Relaxed structures from a DFT study of Pb on Al's site in Al7BN8 (Cm)

They can include metastable forms and reference structures, such as a clean host or a free molecule. Learned potentials proposed many of the starting structures, and made any amorphous part.

A periodic cell (Al104B15N120Pb, charge -1), relaxed in r2SCAN with forces of up to 0.14 eV/Å left:
240
Lattice="9.7746 -9.1373 5.2844 -9.7746 -9.1373 -5.2844 4.8652 -9.1373 -10.5552" pbc="T T T"
Al 0.05 -22.851 -13.137
Al 0.077 -19.794 -13.132
N -1.833 -19.684 -13.075
Al 0.12 -16.785 -13.068
Al -4.956 -16.737 -13.074
Al 0.066 -13.705 -13.135
N -1.693 -16.929 -12.681
N 0.817 -21.329 -12.286
N -4.24 -15.241 -12.268
N 0.833 -15.221 -12.274
N 0.699 -18.318 -12.242
B -2.38 -18.23 -12.151
Al -2.388 -15.24 -12.196
N 2.971 -21.3 -10.675
N 2.98 -15.232 -10.67
N -1.921 -12.188 -10.681
N 3.006 -24.269 -10.586
Al 4.869 -21.33 -10.551
N -1.918 -18.319 -10.567
Al -0.025 -12.193 -10.557
Al 4.861 -24.35 -10.548
Al 0.111 -21.313 -10.532
Al -0.016 -18.281 -10.543
N 3.14 -18.271 -10.521
Al -4.903 -15.225 -10.544
N -1.766 -15.199 -10.466
Al 0.107 -15.231 -10.523
Al 4.873 -15.23 -10.545
N 3.128 -12.2 -10.534
Al 2.45 -10.721 -9.65
N 4.742 -25.955 -9.617
Al 2.443 -22.838 -9.636
N 5.489 -22.845 -9.642
N 0.612 -19.775 -9.622
Al 2.49 -19.759 -9.638
N 5.487 -19.829 -9.63
N 0.608 -16.778 -9.631
Al 2.489 -16.784 -9.643
N -4.277 -16.722 -9.625
Al -2.393 -16.717 -9.612
N 5.492 -16.726 -9.629
N -4.286 -13.723 -9.627
Al -2.408 -13.718 -9.614
N 0.609 -13.682 -9.632
Al 2.489 -13.683 -9.642
N 5.492 -13.734 -9.63
N 0.58 -10.703 -9.632
N 5.496 -10.625 -9.643
Al 4.946 -22.868 -7.862
Al 4.953 -19.791 -7.852
Al 9.82 -19.823 -7.861
Al 4.958 -16.764 -7.851
Al 0.069 -16.738 -7.853
Al 9.819 -16.746 -7.861
Al -4.821 -13.686 -7.851
Al 0.068 -13.714 -7.855
Al 4.957 -13.686 -7.853
Al -4.812 -10.663 -7.863
Al 0.059 -10.65 -7.856
Al 4.965 -10.638 -7.857
N 3.031 -22.954 -7.805
N 7.921 -22.744 -7.803
N 7.909 -19.932 -7.796
Al 0.069 -19.809 -7.849
N 3.037 -19.667 -7.793
N 3.038 -16.875 -7.801
N -1.848 -16.622 -7.776
N 7.908 -16.631 -7.8
N -1.85 -13.817 -7.779
N 7.911 -13.829 -7.794
N 3.038 -13.575 -7.801
N -6.731 -10.805 -7.837
N 3.034 -10.763 -7.811
N -1.848 -10.536 -7.801
N 2.925 -7.452 -7.672
N 0.661 -21.314 -6.984
Al 2.502 -21.323 -6.983
N 5.701 -21.332 -7.015
B 7.327 -21.331 -6.998
N 10.419 -21.326 -6.986
N 0.82 -18.271 -7.01
B 2.454 -18.273 -6.995
N 5.546 -18.279 -6.991
Al 7.39 -18.279 -6.972
N 10.549 -18.288 -7.041
N -4.065 -15.222 -7.013
B -2.431 -15.224 -6.985
N 0.659 -15.226 -6.992
Al 2.501 -15.228 -6.989
N 5.707 -15.226 -7.013
B 7.341 -15.23 -6.992
N 10.393 -15.232 -7.011
B -7.312 -12.189 -7.005
N -4.23 -12.174 -6.992
Al -2.39 -12.17 -6.976
N 0.822 -12.18 -7.017
B 2.453 -12.172 -7.001
N 5.539 -12.165 -7
Al 7.382 -12.174 -6.976
N -4.032 -9.13 -7.032
B -2.417 -9.133 -7.014
N 0.637 -9.149 -6.979
Al 2.468 -9.141 -6.95
N 5.711 -9.106 -6.994
N 12.634 -18.372 -5.476
N 2.983 -18.271 -5.404
N -1.906 -15.226 -5.395
N 7.883 -15.235 -5.398
N -6.785 -12.213 -5.405
N 2.982 -12.169 -5.421
N -6.525 -9.311 -5.371
N -1.91 -9.13 -5.39
N 2.969 -6.08 -5.359
N 3.137 -21.321 -5.258
Al 5.013 -21.319 -5.254
Al 0.129 -18.269 -5.252
Al 4.885 -18.271 -5.275
N 8.041 -18.276 -5.253
Al 14.511 -18.341 -5.312
Al -0.007 -15.227 -5.275
N 3.142 -15.226 -5.269
Al 5.021 -15.229 -5.256
Al 9.804 -15.248 -5.264
Al -4.887 -12.175 -5.274
N -1.74 -12.177 -5.259
Al 0.132 -12.18 -5.259
Al 4.884 -12.182 -5.282
Al -4.697 -9.154 -5.268
Al -0.013 -9.135 -5.268
Al 9.94 -18.262 -5.248
N 8.011 -12.183 -5.248
N 3.135 -9.137 -5.234
Al 5.015 -9.136 -5.239
Al 0.117 -6.088 -5.24
N 0.618 -19.817 -4.359
Al 2.498 -19.83 -4.379
N 5.506 -19.769 -4.36
Al 7.391 -19.761 -4.365
Al -2.389 -16.783 -4.361
N 5.519 -16.778 -4.367
Al 7.405 -16.786 -4.365
N 0.618 -16.721 -4.354
Al 2.503 -16.713 -4.368
N 10.461 -16.731 -4.352
Al 12.448 -16.719 -4.363
N -4.269 -13.676 -4.361
Al -2.387 -13.665 -4.371
N 0.613 -13.729 -4.364
Al 2.493 -13.722 -4.412
N 5.517 -13.679 -4.372
Al 7.399 -13.685 -4.365
Al -7.257 -10.66 -4.373
Al -2.366 -10.695 -4.355
N 0.617 -10.635 -4.352
Al 2.499 -10.627 -4.359
Al -2.402 -7.578 -4.357
Al 2.491 -4.527 -4.355
N 10.348 -13.718 -4.341
N -4.232 -10.697 -4.347
N 5.484 -10.694 -4.342
Al 7.365 -10.725 -4.317
Pb -7.398 -7.573 -4.303
N -4.298 -7.578 -4.343
N 0.611 -7.639 -4.349
Al 2.495 -7.644 -4.348
N 0.608 -4.537 -4.346
Al 9.89 -16.762 -2.591
Al 0.078 -16.75 -2.568
Al 4.975 -16.741 -2.588
N 3.052 -13.768 -2.614
Al 0.079 -13.695 -2.579
Al 4.971 -13.716 -2.595
Al 9.838 -13.684 -2.563
Al 0.091 -10.677 -2.572
Al 4.952 -10.652 -2.565
Al 0.078 -7.604 -2.571
Al 4.959 -7.622 -2.566
Al 0.081 -4.578 -2.568
N -1.844 -16.868 -2.529
N 7.961 -16.881 -2.523
N 3.063 -16.628 -2.543
N -1.839 -13.566 -2.539
N 7.932 -13.575 -2.512
N -1.815 -10.789 -2.519
N 7.924 -10.798 -2.49
N 3.038 -10.521 -2.515
N 3.043 -7.737 -2.507
N -1.839 -7.494 -2.516
N -1.829 -4.701 -2.514
N 3.039 -4.445 -2.514
N 5.598 -15.232 -1.755
B 2.513 -15.124 -1.75
N 0.663 -18.272 -1.706
Al 2.513 -18.29 -1.741
B 12.181 -15.26 -1.668
Al -2.415 -15.214 -1.742
N 0.828 -15.218 -1.712
Al 7.424 -15.235 -1.711
N 10.56 -15.211 -1.705
B -2.418 -12.184 -1.718
N 0.673 -12.187 -1.71
Al 2.514 -12.174 -1.708
N 5.711 -12.187 -1.729
B 7.345 -12.191 -1.704
Al -2.346 -9.155 -1.692
N 0.828 -9.136 -1.728
B 2.46 -9.133 -1.712
N 5.547 -9.138 -1.71
Al 7.388 -9.139 -1.69
B -2.416 -6.084 -1.706
N 0.666 -6.093 -1.707
Al 2.506 -6.091 -1.696
Al -2.378 -3.055 -1.706
N 0.829 -3.044 -1.733
N 3.142 -14.946 -0.356
N 7.877 -12.188 -0.112
N 2.986 -9.126 -0.114
Al 4.945 -15.192 -0.039
N 8.017 -15.23 0.037
Al 5.016 -12.185 0.025
Al 9.772 -12.178 0.012
N 3.145 -12.133 0.021
Al 0.145 -9.139 0.032
Al 4.886 -9.138 0.007
N 8.027 -9.136 0.032
N 3.145 -6.096 0.028
Al 5.022 -6.088 0.029
Al 0.142 -3.049 0.027
N 5.529 -13.719 0.936
Al 7.398 -13.733 0.927
Al 2.513 -13.647 0.874
Al 2.499 -10.676 0.918
N 5.505 -10.636 0.92
Al 7.384 -10.634 0.908
Al 2.503 -7.581 0.917
N 5.503 -7.64 0.919
Al 2.506 -4.608 0.917
N 7.93 -10.561 2.737
Al 9.851 -10.649 2.7
B 7.305 -9.188 3.56

A periodic cell (Al104B15N120Pb, charge -3), relaxed in r2SCAN with forces of up to 0.15 eV/Å left:
240
Lattice="9.7746 -9.1373 5.2844 -9.7746 -9.1373 -5.2844 4.8652 -9.1373 -10.5552" pbc="T T T"
Al 0.038 -19.832 -13.145
Al 0.224 -16.77 -13.06
Al -5.036 -16.707 -13.104
Al 0.072 -13.709 -13.133
N -1.814 -19.395 -12.866
N -1.553 -16.841 -12.57
N 0.846 -21.336 -12.277
N -4.237 -15.247 -12.27
N 0.872 -15.198 -12.258
N 0.737 -18.336 -12.235
Al -2.382 -15.221 -12.168
B -1.898 -18.17 -12.036
N 2.993 -21.304 -10.666
N 3.009 -15.225 -10.669
N -1.915 -12.195 -10.67
N 3.009 -24.263 -10.601
Al 0.101 -21.313 -10.551
Al -0.019 -12.203 -10.554
Al 4.758 -9.217 -10.58
Al 4.882 -21.334 -10.544
N -1.832 -18.269 -10.497
Al 0.081 -18.276 -10.507
N 3.155 -18.273 -10.512
Al -4.909 -15.239 -10.546
Al 0.108 -15.23 -10.52
N 3.14 -12.205 -10.541
N -1.767 -15.179 -10.431
N 4.778 -25.932 -9.655
Al 2.442 -10.74 -9.655
N 5.494 -22.85 -9.639
Al 2.439 -22.836 -9.646
N 0.637 -19.793 -9.613
Al 2.511 -19.771 -9.635
N 5.497 -19.833 -9.622
N 0.646 -16.758 -9.617
Al 2.524 -16.771 -9.639
N -4.283 -16.735 -9.621
Al -2.4 -16.695 -9.586
N 5.493 -16.726 -9.618
N -4.287 -13.732 -9.624
Al -2.416 -13.708 -9.59
N 0.623 -13.687 -9.626
Al 2.512 -13.683 -9.634
N 5.508 -13.721 -9.622
N 0.572 -10.709 -9.636
N 5.506 -10.635 -9.637
Al 4.946 -22.874 -7.859
Al 0.067 -19.813 -7.852
Al 9.828 -19.829 -7.854
Al 9.814 -16.744 -7.86
Al 9.739 -13.679 -7.868
N -6.732 -10.781 -7.891
Al -4.821 -10.675 -7.852
Al 4.897 -10.667 -7.874
N 3.025 -22.95 -7.817
N 7.93 -22.751 -7.792
N 7.914 -19.965 -7.784
Al 4.956 -19.805 -7.844
N 3.044 -19.675 -7.793
N 3.043 -16.889 -7.792
Al 4.963 -16.779 -7.837
Al 0.076 -16.736 -7.847
N 7.915 -16.713 -7.793
N -1.844 -16.617 -7.762
N -1.85 -13.815 -7.764
Al -4.833 -13.686 -7.843
Al 0.068 -13.722 -7.85
Al 4.99 -13.694 -7.845
N 3.05 -13.606 -7.799
N 2.968 -10.848 -7.822
Al 0.084 -10.653 -7.845
N -1.836 -10.542 -7.789
N 7.863 -14.024 -7.682
N 2.866 -7.406 -7.732
Al 7.446 -12.14 -7.164
B -7.312 -12.208 -7.065
N 0.654 -21.318 -6.988
Al 2.496 -21.325 -6.993
N 5.705 -21.343 -7.01
B 7.337 -21.335 -6.994
N 10.429 -21.332 -6.985
N 0.817 -18.274 -7.013
B 2.465 -18.267 -6.996
N 5.545 -18.301 -6.981
Al 7.39 -18.313 -6.962
N 10.556 -18.291 -7.037
N 5.676 -15.264 -6.986
B 7.336 -15.265 -6.957
N -4.071 -15.227 -7.005
B -2.434 -15.225 -6.967
N 0.666 -15.232 -6.983
Al 2.513 -15.235 -6.976
N 10.383 -15.217 -7.024
N -4.239 -12.179 -6.971
Al -2.401 -12.17 -6.956
N 0.806 -12.201 -7.006
B 2.442 -12.169 -7.021
N 5.562 -12.159 -7.018
N 0.696 -9.157 -6.981
N -4.03 -9.139 -7.019
B -2.406 -9.137 -7.006
Al 2.576 -9.147 -6.951
N 5.194 -9.105 -7.022
N -6.821 -12.227 -5.624
N 12.643 -18.374 -5.465
N 2.984 -18.273 -5.416
N -1.901 -15.225 -5.391
N 2.989 -12.172 -5.414
N -1.877 -9.138 -5.392
N 2.964 -6.099 -5.374
N 3.133 -21.328 -5.272
Al 0.122 -18.269 -5.257
Al 4.888 -18.285 -5.265
N 7.875 -15.274 -5.342
Al -0.003 -15.23 -5.268
Al 9.787 -15.244 -5.278
Al 0.123 -12.192 -5.254
Al 4.906 -12.168 -5.309
N 8.01 -12.176 -5.315
N -6.545 -9.38 -5.32
Al -4.715 -9.17 -5.255
Al 0.024 -9.144 -5.275
Al 5.01 -21.328 -5.249
N 8.034 -18.292 -5.24
Al 9.927 -18.271 -5.249
N 3.134 -15.24 -5.246
Al 5.014 -15.239 -5.241
Al -4.956 -12.172 -5.232
N -1.741 -12.184 -5.247
N 3.054 -9.137 -5.165
Al 4.927 -9.134 -5.248
Al 0.106 -6.093 -5.25
N 0.61 -19.818 -4.375
Al 2.492 -19.829 -4.401
Al -2.393 -16.78 -4.362
N 10.445 -16.732 -4.37
Al 12.419 -16.709 -4.394
N -4.269 -13.687 -4.362
Al -2.406 -13.663 -4.365
N 0.622 -13.735 -4.359
Al 2.503 -13.721 -4.401
N 5.509 -13.673 -4.377
Al 7.394 -13.673 -4.413
Al -2.357 -10.695 -4.351
N 5.493 -10.675 -4.355
Al 7.372 -10.723 -4.369
Al -2.377 -7.594 -4.37
N 0.601 -4.544 -4.364
Al 2.487 -4.549 -4.386
N 5.512 -19.784 -4.35
Al 7.397 -19.773 -4.348
N 5.506 -16.792 -4.346
Al 7.397 -16.807 -4.339
N 0.617 -16.73 -4.349
Al 2.502 -16.729 -4.349
N 10.343 -13.715 -4.348
Al -7.196 -10.83 -4.268
N -4.21 -10.686 -4.347
N 0.608 -10.655 -4.342
Al 2.482 -10.648 -4.339
N -4.276 -7.586 -4.347
N 0.592 -7.632 -4.339
Al 2.466 -7.633 -4.325
Pb -7.393 -7.676 -4.183
Al 0.076 -16.76 -2.562
Al 4.964 -16.756 -2.57
Al 9.917 -16.78 -2.59
N 3.053 -13.783 -2.593
Al 0.082 -13.695 -2.581
Al 4.971 -13.717 -2.602
Al 9.818 -13.68 -2.577
Al 0.096 -10.684 -2.565
Al 4.957 -10.649 -2.581
Al 0.073 -7.602 -2.562
Al 4.948 -7.622 -2.561
Al 0.08 -4.583 -2.582
N 3.033 -4.48 -2.579
N -1.843 -16.859 -2.531
N 7.97 -16.9 -2.509
N 3.053 -16.656 -2.517
N -1.829 -13.563 -2.541
N 7.912 -13.563 -2.53
N -1.797 -10.798 -2.514
N 7.921 -10.8 -2.514
N 3.042 -10.533 -2.498
N 3.034 -7.734 -2.481
N -1.837 -7.505 -2.521
N -1.829 -4.703 -2.522
Al -2.43 -15.2 -1.754
N 0.796 -3.048 -1.778
N 0.658 -18.282 -1.705
Al 2.51 -18.331 -1.701
B 12.151 -15.26 -1.721
N 0.825 -15.221 -1.722
B 2.496 -15.158 -1.726
N 5.583 -15.233 -1.748
Al 7.418 -15.239 -1.724
N 10.538 -15.201 -1.715
B -2.417 -12.192 -1.722
N 0.683 -12.194 -1.702
Al 2.522 -12.185 -1.699
N 5.704 -12.186 -1.736
B 7.341 -12.192 -1.73
Al -2.319 -9.172 -1.692
N 0.829 -9.139 -1.723
B 2.464 -9.124 -1.702
N 5.543 -9.14 -1.707
Al 7.384 -9.144 -1.698
B -2.4 -6.057 -1.691
N 0.666 -6.091 -1.708
Al 2.507 -6.066 -1.667
Al -2.365 -3.056 -1.705
N 3.096 -15.019 -0.318
N 7.867 -12.187 -0.116
N 2.98 -9.123 -0.105
Al 0 -15.204 -0.01
Al 4.921 -15.213 -0.03
N 8.008 -15.23 0.026
N 3.144 -12.158 0.036
Al 5.015 -12.19 0.022
Al 9.763 -12.183 0.007
Al 0.161 -9.138 0.041
Al 4.878 -9.136 0.01
N 8.02 -9.138 0.027
Al 0.045 -6.072 0.023
Al 4.997 -6.081 0.038
Al 0.177 -3.048 0.016
N 3.129 -6.046 0.064
Al 2.513 -13.682 0.888
N 5.518 -13.728 0.932
Al 7.391 -13.738 0.92
Al 2.509 -10.683 0.925
N 5.498 -10.641 0.92
Al 7.379 -10.634 0.908
Al 2.51 -7.552 0.938
N 5.503 -7.641 0.916
Al 2.56 -4.453 1.008
Al 9.847 -10.65 2.689
N 7.924 -10.557 2.735
B 7.301 -9.193 3.573

A periodic cell (Al104B15N120Pb, charge -2, atomic moments summing to 0.4 μB), relaxed in r2SCAN with forces of up to 0.12 eV/Å left:
240
Lattice="9.7746 -9.1373 5.2844 -9.7746 -9.1373 -5.2844 4.8652 -9.1373 -10.5552" pbc="T T T"
Al 0.016 -13.732 -13.153
Al 0.053 -22.848 -13.142
Al 0.076 -19.79 -13.136
N -1.833 -19.714 -13.075
Al 0.075 -16.759 -13.095
Al -4.94 -16.737 -13.076
N -1.713 -17.013 -12.645
N 0.819 -21.328 -12.288
N 0.693 -18.304 -12.258
N -4.221 -15.238 -12.279
Al -2.346 -15.236 -12.287
N 0.847 -15.221 -12.272
B -2.386 -18.261 -12.132
N 2.979 -21.298 -10.68
N 2.986 -15.231 -10.669
N -1.924 -12.159 -10.657
N 3.011 -24.261 -10.597
Al -0.024 -18.279 -10.558
Al -4.885 -15.221 -10.56
Al -0.029 -12.189 -10.569
Al 0.111 -21.313 -10.535
N -1.926 -18.342 -10.537
N 3.14 -18.267 -10.529
N -1.767 -15.197 -10.505
Al 0.104 -15.229 -10.536
N 3.13 -12.199 -10.544
Al 2.484 -16.782 -9.652
Al 2.486 -13.68 -9.652
Al 2.455 -10.718 -9.662
N 4.71 -25.945 -9.613
Al 2.453 -22.835 -9.639
N 5.501 -22.847 -9.646
N 0.613 -19.774 -9.63
Al 2.491 -19.757 -9.648
N 5.487 -19.824 -9.632
N 0.603 -16.777 -9.639
N -4.278 -16.722 -9.633
Al -2.392 -16.713 -9.637
N 5.496 -16.725 -9.635
N -4.285 -13.719 -9.635
Al -2.405 -13.716 -9.639
N 0.607 -13.679 -9.639
N 5.494 -13.732 -9.636
N 0.586 -10.7 -9.639
N 5.496 -10.626 -9.647
Al 4.966 -22.86 -7.864
Al 0.072 -19.81 -7.856
Al 4.951 -19.78 -7.854
Al 9.815 -19.824 -7.863
Al 4.956 -16.758 -7.858
Al 0.066 -16.737 -7.863
Al 9.824 -16.746 -7.867
Al -4.816 -13.685 -7.859
Al 0.066 -13.711 -7.865
Al 4.956 -13.686 -7.86
Al -4.818 -10.657 -7.861
Al 0.064 -10.647 -7.864
Al 4.966 -10.645 -7.861
N 3.04 -22.949 -7.809
N 7.908 -19.89 -7.796
N 3.033 -19.661 -7.801
N 3.036 -16.873 -7.811
N -1.851 -16.618 -7.788
N 7.912 -16.62 -7.802
N -1.851 -13.818 -7.793
N 7.914 -13.836 -7.798
N 3.037 -13.575 -7.812
N -6.736 -10.803 -7.839
N 3.035 -10.76 -7.822
N -1.842 -10.529 -7.804
N 7.885 -22.611 -7.741
N 2.931 -7.451 -7.666
N 0.666 -21.313 -6.987
Al 2.508 -21.321 -6.988
N 5.684 -21.306 -7.009
B 7.326 -21.302 -6.989
N 10.411 -21.337 -7
N 0.817 -18.27 -7.017
B 2.454 -18.275 -7.005
N 5.543 -18.266 -6.994
Al 7.388 -18.261 -6.972
N 10.553 -18.287 -7.044
N -4.065 -15.221 -7.019
B -2.431 -15.223 -6.996
N 0.656 -15.224 -7.003
Al 2.498 -15.227 -7.002
N 5.707 -15.223 -7.019
B 7.347 -15.228 -6.999
N 10.397 -15.231 -7.017
B -7.311 -12.184 -7.008
N -4.228 -12.172 -6.998
Al -2.388 -12.168 -6.987
N 0.823 -12.178 -7.025
B 2.454 -12.168 -7.013
N 5.539 -12.172 -7.001
Al 7.384 -12.188 -6.977
N -4.02 -9.13 -7.041
B -2.41 -9.13 -7.02
N 0.644 -9.15 -6.983
Al 2.475 -9.14 -6.952
N 5.697 -9.125 -6.986
N 12.644 -18.37 -5.485
N 2.981 -18.271 -5.416
N -1.909 -15.224 -5.403
N 7.892 -15.235 -5.401
N -6.786 -12.21 -5.409
N 2.979 -12.165 -5.439
N -6.498 -9.312 -5.38
N -1.896 -9.133 -5.396
N 2.98 -6.078 -5.362
N 3.134 -21.318 -5.259
Al 5.011 -21.309 -5.256
Al 0.126 -18.269 -5.26
Al 4.884 -18.266 -5.278
N 8.043 -18.262 -5.253
Al 9.941 -18.261 -5.252
Al 14.531 -18.326 -5.309
Al -0.009 -15.226 -5.286
N 3.141 -15.225 -5.284
Al 5.021 -15.227 -5.262
Al 9.814 -15.243 -5.268
Al -4.888 -12.17 -5.279
N -1.74 -12.176 -5.269
Al 0.13 -12.176 -5.268
Al 4.882 -12.188 -5.284
Al -4.681 -9.159 -5.275
Al -0.005 -9.132 -5.271
N 8.011 -12.192 -5.246
N 3.134 -9.141 -5.232
Al 5.015 -9.143 -5.236
Al 0.122 -6.088 -5.242
N 0.617 -19.815 -4.364
Al 2.497 -19.826 -4.381
N 5.499 -19.76 -4.356
Al 7.387 -19.745 -4.362
Al -2.388 -16.783 -4.369
N 5.517 -16.772 -4.369
Al 7.402 -16.777 -4.365
N 0.615 -16.721 -4.368
Al 2.5 -16.714 -4.385
N 10.465 -16.728 -4.355
Al 12.459 -16.71 -4.367
N -4.271 -13.677 -4.368
Al -2.389 -13.661 -4.38
N 0.609 -13.727 -4.379
Al 2.488 -13.716 -4.433
N 5.517 -13.682 -4.371
Al 7.398 -13.692 -4.365
Al -2.36 -10.692 -4.359
Al -7.252 -10.641 -4.375
N 0.62 -10.636 -4.356
Al 2.501 -10.632 -4.357
N -4.27 -7.597 -4.356
Al -2.391 -7.581 -4.359
N 0.624 -7.638 -4.352
Al 2.505 -7.641 -4.354
Al 2.5 -4.528 -4.358
N 10.354 -13.715 -4.34
N -4.221 -10.704 -4.349
N 5.478 -10.703 -4.338
Al 7.36 -10.739 -4.305
Pb -7.374 -7.524 -4.275
N 0.618 -4.537 -4.35
Al 9.898 -16.76 -2.591
Al 0.078 -16.749 -2.58
Al 4.974 -16.736 -2.587
N 3.061 -16.636 -2.574
N 3.047 -13.75 -2.65
Al 0.076 -13.691 -2.59
Al 4.964 -13.72 -2.591
Al 9.84 -13.685 -2.563
Al 0.092 -10.676 -2.574
Al 4.95 -10.656 -2.563
Al 0.083 -7.603 -2.576
Al 4.964 -7.622 -2.574
Al 0.083 -4.578 -2.573
N -1.842 -16.863 -2.54
N 7.969 -16.875 -2.528
N -1.842 -13.56 -2.549
N 7.932 -13.577 -2.512
N -1.813 -10.785 -2.522
N 7.927 -10.805 -2.485
N 3.038 -10.523 -2.51
N 3.048 -7.736 -2.511
N -1.825 -7.492 -2.519
N -1.823 -4.7 -2.518
N 3.044 -4.445 -2.517
Al -2.409 -15.211 -1.751
B 2.509 -15.12 -1.788
N 0.663 -18.269 -1.714
Al 2.516 -18.278 -1.733
B 12.19 -15.264 -1.672
N 0.815 -15.216 -1.738
N 5.592 -15.232 -1.742
Al 7.417 -15.237 -1.705
N 10.569 -15.209 -1.706
B -2.416 -12.181 -1.722
N 0.672 -12.187 -1.714
Al 2.514 -12.185 -1.702
N 5.711 -12.188 -1.73
B 7.348 -12.191 -1.702
Al -2.353 -9.145 -1.702
N 0.833 -9.135 -1.733
B 2.463 -9.136 -1.713
N 5.548 -9.138 -1.714
Al 7.389 -9.138 -1.7
B -2.415 -6.084 -1.711
N 0.673 -6.091 -1.712
Al 2.512 -6.09 -1.699
Al -2.389 -3.06 -1.715
N 0.83 -3.043 -1.738
N 3.128 -14.95 -0.436
N 7.882 -12.189 -0.115
N 2.986 -9.13 -0.118
Al 0.009 -15.212 0.002
Al 4.909 -15.201 -0.009
N 8.026 -15.229 0.036
Al 0.017 -12.197 0.006
N 3.139 -12.153 0.031
Al 5.009 -12.187 0.024
Al 9.775 -12.18 0.009
Al 0.145 -9.139 0.026
Al 4.885 -9.139 0.003
N 8.024 -9.138 0.025
Al 0.011 -6.092 0.004
N 3.146 -6.095 0.025
Al 5.021 -6.088 0.023
Al 0.144 -3.045 0.021
Al 2.548 -13.709 0.909
N 5.533 -13.709 0.927
Al 7.394 -13.736 0.926
Al 2.501 -10.686 0.922
N 5.505 -10.634 0.915
Al 7.383 -10.637 0.905
Al 2.507 -7.582 0.914
N 5.505 -7.639 0.911
Al 2.509 -4.604 0.913
N 7.929 -10.563 2.733
Al 9.85 -10.647 2.697
B 7.307 -9.191 3.561
